DFT results

Task: estimate the DFT-r2SCAN result for an O atom (bonded to 2 In and 1 Ga; 2.85 Å from the defect) at an O vacancy holding one H (charge +1; as H on metal; the missing O was bonded to 2 In and 1 Ga; nearest metals In at 2.0 Å, In at 2.2 Å, Ga at 2.9 Å, Ga at 3.1 Å and Zn at 3.2 Å) in low-density non-crystalline InGaZnO4 (mass density 5.53 g/cm³) (remark: such values missed their lab check; a learned potential made the glass).
Answer: NQCC C_Q for ¹⁷O 4.65 MHz and asymmetry η_Q of the quadrupole coupling tensor 0.24

Task: estimate the ωB97M-V//ωB97X-D3(BJ) result for the gas-phase dissociation SnF4(AsH3)⁻ (in loosely held pieces) → SnF3(AsH3)⁻ (as loosely held pieces) + F (remark: not checked against measurements).
Answer: dissociation energy D_0 2.79 eV

Task: estimate the r²SCAN-D4//ωB97X-D3(BJ) result for the gas-phase dissociation Te(tBu)2 → Te(tBu) + tBu (remark: not checked against measurements).
Answer: bond dissociation energy D_0 1.65 eV

Q: What does scalar-relativistic LDA give for an isolated pair of neutral Cs and Pb atoms (lowest electronic state found, relative to the separate atoms) (remark: not checked against measurements)?
A: The two-body interaction energy at 0.4 Å separation is 9407.2 eV, the two-body interaction energy at 0.45 Å separation is 6619.7 eV, the two-body interaction energy at 0.5 Å separation is 4817.6 eV, the two-body interaction energy at 0.6 Å separation is 2688.7 eV, the two-body interaction energy at 0.7 Å separation is 1567.7 eV and the two-body interaction energy at 0.8 Å separation is 964.0 eV.

Task: estimate the HSE06 ΔSCF on r²SCAN+rVV10 geometries result for a Hf atom (bonded to 4 O, and to 3 O of the surface) of intact adsorbed Hf(OMe)4 on a-Al2O3 functionalized with OH at 7.2 groups/nm² (at a coverage of 0.90/nm²) (remark: its lab check passed, but had no case like this; one small patch, and a learned potential made the glass; the surface is metastable, as it has a lower form; partly dissociated, with a bond stretched by over 18%; its calibration, in a metal, may not carry over; a bond of the surface opens; less sure for a transition metal in a compound).
Answer: Hf 4f7/2 BE (vs. E_vac of the adsorbate-free surface, one-point calibration to experiment) 21.76 eV

Q: What does r²SCAN-D4//PBE0-D3(BJ) give for the gas-phase reaction Al(OEt)3 → Al(OH)(OEt)2 + C2H4 (remark: not checked against measurements)?
A: The single-step enthalpy barrier at 298 K is 247.6 kJ mol⁻¹.

Task: estimate the DFT-r2SCAN result for the Sn_Zn-S_O associate in zincite (ZnO) (charge +2, C3v symmetry, atom: the defect's S, with 3 Zn and 1 Sn as neighbours) (remark: further local modes may be missing).
Answer: Einstein frequency along the stiffest axis (all other atoms fixed) 342 cm⁻¹, second-highest vibrational wavenumber from the single-atom partial Hessian (all other atoms frozen) 310 cm⁻¹ and single-atom vibrational frequency in the softest direction with all other atoms frozen 310 cm⁻¹

Q: What does DFT-r2SCAN give for the Σ15 (5-12)[11-2] symmetric tilt grain boundary in CsCl-type RuAl (remark: not checked against measurements)?
A: The GB energy is 1.732 J m⁻² and the excess volume per area, ΔV/A is 0.31 Å.

Task: estimate the r²SCAN+SOC + Boltzmann transport with a constant mean free path result for YRhIn (space group P-62m) (r2SCAN structure) (remark: not checked against measurements).
Answer: transverse Lorentz-force magnetoresistance Δρ/ρ (mean over three axes, B × MFP = 100 T nm) 3.1 %, transverse Lorentz-force magnetoresistance Δρ/ρ (mean over three axes, B × MFP = 1000 T nm) 55 %, orbital Δρ_∥/ρ_0 averaged over three axes at Bℓ = 100 T·nm 1.8 % and orbital Δρ_∥/ρ_0 averaged over three axes at Bℓ = 1000 T·nm 29 %

Task: estimate the collision-limit rate theory on PW6B95-D3(BJ)//ωB97X-D3(BJ) result for H + TiCl3 → HCl + TiCl2 (abstraction, gas phase) (remark: not checked against measurements; no saddle was found, and the real rate may be far lower; one step's saddle wasn't found in DFT).
Answer: base-10 logarithm of an upper limit to the limiting high-pressure rate constant k_∞ in cm³ molecule⁻¹ s⁻¹ at 100 °C -8.7, base-10 logarithm of an upper limit to the limiting high-pressure rate constant k_∞ in cm³ molecule⁻¹ s⁻¹ at 200 °C -8.7, base-10 logarithm of an upper limit to the limiting high-pressure rate constant k_∞ in cm³ molecule⁻¹ s⁻¹ at 300 °C -8.6 and base-10 logarithm of an upper limit to the limiting high-pressure rate constant k_∞ in cm³ molecule⁻¹ s⁻¹ at 400 °C -8.6

Task: estimate the DFT-PBEsol result for the band of the free N-H stretch of hydrogen-bonded NH2 bonded to Hf and Si (one mode per cell) at the reacting site after the step N-H* + Hf(OMe)4 → N-Hf(OMe)3* + MeOH on β-Si3N4(0001) with 6.0 NH2/nm² and 6.0 NH/nm² (cell area 1.5 nm²) (remark: the product may have lower forms).
Answer: average interatomic distance in the bonds that stretch 1.027 Å

Task: estimate the r²SCAN on HSE06 geometries result for a Sc_Si center in alpha-quartz SiO2 (space group P3_221) (charge +1, spin 1, about C1 symmetry, nucleus: Sc with 5 O at 1.85 to 2.32 Å, part of the defect, 3.27 Å from the atom with the most spin) (remark: transition-metal guests' couplings missed their lab check; a lower, rearranged state exists).
Answer: isotropic ⁴⁵Sc hyperfine coupling constant A_iso -10.1 MHz and anisotropic hyperfine constant b of ⁴⁵Sc (A∥ = a + 2b) -0.18 MHz